{"formula": "GdInI", "sg": "P-3m1", "xc": "r²SCAN+rVV10 shifted to the HSE06 gap", "refractive index in the long-wavelength limit": 3.82, "ε∞": 14.6, "real refractive index (589 nm)": 2.69, "Δn(λ → ∞)": 0.738, "Δn at 589 nm": 1.182, "photon energy hν at the 1 per micron onset of direct absorption [eV]": 0.48}
{"formula": "Tl₂Sn₃S₆", "sg": "No. 12", "xc": "r²SCAN+rVV10", "mean atomic volume [A^3/atom]": 25.7}
{"formula": "Ag₂PS₃", "sg": "No. 19", "xc": "r2SCAN", "electron band mass [m_0]": 0.66}
{"formula": "SnCO₃", "sg": "No. 62", "xc": "r²SCAN+rVV10", "electron band mass [m_0]": 1.60}
{"formula": "TiNiB₃", "sg": "No. 63", "xc": "r2SCAN", "Ti local moment [μB]": 0.04, "Ni local moment [μB]": 0.23}
{"formula": "In₅GaSn", "sg": "No. 74", "xc": "r2SCAN", "unscreened Drude plasma energy [eV]": 6.44, "minimum unscreened ħω_p over polarizations [eV]": 5.76, "lowest plasmon excitation energy [eV]": 11.55, "negative of the ratio of the real to the imaginary part of the permittivity at 633 nm": 2.3, "solar absorptance of an opaque sample [%]": 11, "daylight transmission at 10 nm thickness [%]": 14}
{"formula": "C₆H₇ClCoN₂O₃", "sg": "No. 14", "xc": "r²SCAN+rVV10", "electron effective mass along [010] [m_0]": 14, "effective mass of electrons at an angle of 13° to the crystallographic a axis [m_0]": 16, "effective electron mass at 13° to the ab-plane normal [m_0]": 48}
{"formula": "BiCuO(AsO₄)", "sg": "No. 2", "xc": "r2SCAN", "ΔEf [eV per atom]": -1.23}
{"formula": "Ba2MgAu3In4", "sg": "P-4m2", "xc": "r2SCAN", "mean atoms-in-molecules (AIM) basin volume for Ba [Å³]": 27.9, "mean atoms-in-molecules (AIM) basin volume for Mg [Å³]": 9.2, "mean atoms-in-molecules (AIM) basin volume for Au [Å³]": 31.2, "mean atoms-in-molecules (AIM) basin volume for In [Å³]": 27.3}
{"formula": "RhPd2Cu9", "sg": "P4/mmm", "xc": "r2SCAN", "DOS at EF [per eV per atom]": 0.51}
{"formula": "AuSc₂NpO₈", "sg": "No. 12", "xc": "r2SCAN", "ΔEf [eV per atom]": -2.59}
{"formula": "Ca3Al2Si3", "sg": "Cmcm", "xc": "r2SCAN", "remark": "metallic, and in good metals electrons carry most of the heat", "bulk/shear modulus ratio": 1.46, "longitudinal acoustic velocity [km/s]": 6.38, "vt [km/s]": 3.82, "average acoustic velocity [km/s]": 4.23, "Debye characteristic temperature [K]": 444, "glass limit of κ_lat [W m⁻¹ K⁻¹]": 0.97}
{"formula": "NaSrLaF₆", "sg": "No. 143", "xc": "r2SCAN", "mean atomic volume [A^3/atom]": 14.1}
{"formula": "BaPt₂ZnAl", "sg": "No. 119", "xc": "r2SCAN", "barium 5p occupation number per atom": 6.0, "centroid of the occupied Ba 5p PDOS (EF = 0) [eV]": -13.25, "platinum 5d occupation number per atom": 9.3, "centroid of the occupied Pt 5d PDOS (EF = 0) [eV]": -3.29, "zinc 3d occupation number per atom": 10, "centroid of the occupied Zn 3d PDOS (EF = 0) [eV]": -7.32}
{"formula": "LiBiHgF₆", "sg": "No. 163", "xc": "r²SCAN shifted to the HSE06 gap", "index of refraction at 589 nm for light polarized perpendicular to the c-axis": 1.73, "refractive index along the c axis at 589 nm": 1.72}
{"formula": "TlSrSeCl", "sg": "No. 160", "xc": "r²SCAN+rVV10", "electric field gradient Vzz at Se [×10²¹ V/m²]": 0.44, "ηQ(Se)": 0.00, "electric field gradient Vzz at Cl [×10²¹ V/m²]": -1.08, "ηQ(Cl)": 0.00, "magnitude of the Cl quadrupole coupling constant [MHz]": 2.14, "highest Cl NQR frequency [MHz]": 1.07}